orthorhombic As2O8Sr5 [#31]
functional: HSE06 hybrid DFT
ΔHf: -2.4 eV per atom

orthorhombic rhodium [#38]
functional: r2SCAN meta-GGA
ΔHf: 0.1 eV per atom

rhombohedral N32Nb3Ta3Ti26 [#155]
functional: r2SCAN meta-GGA
ΔHf: -1.8 eV per atom

triclinic MoS24Sc23Se24 [#1]
functional: r2SCAN meta-GGA
ΔHf: -1.6 eV per atom

orthorhombic Ge4O32RhSbSn10 [#69]
functional: r2SCAN meta-GGA
ΔHf: -1.7 eV per atom

TlBaSnNbO6 [F-43m]
functional: r2SCAN meta-GGA
ΔHf: -2.4 eV per atom

Ag2Sn5Te7 [P-1]
functional: r2SCAN meta-GGA
ΔHf: -0.2 eV per atom

trigonal AlZn2 [#164]
functional: r2SCAN meta-GGA
ΔHf: 0.0 eV per atom

BaHf12Se8 [P4/mmm]
functional: r2SCAN meta-GGA
ΔHf: -1.1 eV per atom

MnInF3 [Pm-3m]
functional: r²SCAN+U
ΔHf: -2.5 eV per atom

tetragonal AsCa3NaSe3Zn [#129]
functional: r²SCAN+rVV10
ΔHf: -1.7 eV per atom

trigonal GaO6TaZr [#150]
functional: r2SCAN meta-GGA
ΔHf: -3.0 eV per atom

La2O2(O2) [C2/m]
functional: r2SCAN meta-GGA
ΔHf: -3.1 eV per atom

Mg2RhGe [P63/mmc]
functional: DFT-LDA
ΔHf: -0.5 eV per atom

tetragonal B4BaW4 [#121]
functional: r2SCAN meta-GGA
ΔHf: -0.1 eV per atom

orthorhombic Bi2O9W2 [#36]
functional: r2SCAN meta-GGA
ΔHf: -2.0 eV per atom

trigonal Ac2O2Te [#164]
functional: r2SCAN meta-GGA
ΔHf: -3.2 eV per atom

orthorhombic Al2Cu3Y [#65]
functional: r2SCAN meta-GGA
ΔHf: -0.4 eV per atom

RuIrZn6 [Cmcm]
functional: r2SCAN meta-GGA
ΔHf: -0.2 eV per atom

Ca7Cu8ZnO16 [P-4m2]
functional: HSE06 hybrid DFT
ΔHf: -1.7 eV per atom

monoclinic tin(II) phosphite [#9]
functional: r²SCAN+rVV10
ΔHf: -1.7 eV per atom

tetragonal CdHg2Se4Zn [#82]
functional: r²SCAN+rVV10
ΔHf: -0.5 eV per atom

triclinic O49Te24 [#1]
functional: r²SCAN+rVV10
ΔHf: -1.1 eV per atom

orthorhombic BaGeO5Si [#19]
functional: HSE06 hybrid DFT
ΔHf: -2.6 eV per atom